Simulation summary

Formula  System  Method  Remark  Energy of reactive adsorption from the gas phase, negative for exothermic adsorption [eV]
H2O2 adsorbed on the clean Ta(110) surface  coverage 0.81 per nm², reacted: split into 2 × OH (on Ta), 1 O-O bond opened  rev-vdW-DF2  the same calculation in r2SCAN+rVV10 missed its lab check  -7.50
TaCl5 on clean AlN(10-10)  coverage 1.08 per nm², reacted: split into TaCl4 (on Al and N) and Cl (on Al), 1 Ta-Cl bond opened  RPBE-D3//r²SCAN+rVV10  not checked against measurements; other products may be lower  -5.57